DFT results

With HSE, we obtain for Al2 As5 B1 Ga2 (Cm) (Cm ordering, 53% unlike pairs) an energy relative to the Cm order with 58% unlike pairs of 0.274 meV/atom. Calculations on ordered Hg<sub>0.5</sub>Zn<sub>0.5</sub>Se (Cm) with vdW-DF-cx (remark: doubtful: it includes the strain energy of another functional's geometry) yield an energy relative to the Cm order with 58% unlike pairs of 21.46 meV/atom. With r²SCAN, we obtain for Hg5 Se4 Te4 Zn3 (P3m1) (Cm ordering, 50% unlike pairs) an energy relative to the Cm order with 58% unlike pairs of -8.359 meV/atom.